crystal & symmetry & theory & mean atomic volume [Å³/atom] \\
\hline
Li₂In & I4/mmm, no. 139 & OFR2 & 18.0 \\